| Formula | System | Method | Remark | Result |
|---|---|---|---|---|
| fluorinated monoclinic HfO2(001) at 7.6 bridging F per square nanometre, following adsorption of 5.7 HF per square nanometre | surface area of 1.05 nm² per cell | r2SCAN+rVV10 | a rebuilt layer, which a real surface needn't reach; the starting surface has a lower form | mean Bader charge (added F bonded to 1 Hf) -0.73 e; mean F-Hf bond length (added F bonded to 1 Hf) 1.961 Å |
| rearranged OH-terminated amorphous Al2O3 with 3.6 OH/nm² replaced by Br | surface area of 1.11 nm² per cell | r2SCAN+rVV10 | a rebuilt layer, which a real surface needn't reach; one patch of a glass that a learned potential made | mean Bader charge (added Br bonded to 1 Al) -0.80 e; mean Br-Al bond length (added Br bonded to 1 Al) 2.298 Å |
| initially bare Si(100), with buckled dimers (p(2×2)), after adsorbing 6.8 HF per nm² | 1.18 nm² cell | r2SCAN+rVV10 | a rebuilt layer, which a real surface needn't reach | mean Bader charge (added H bonded to 1 Si) -0.65 e; mean H-Si bond length (added H bonded to 1 Si) 1.484 Å |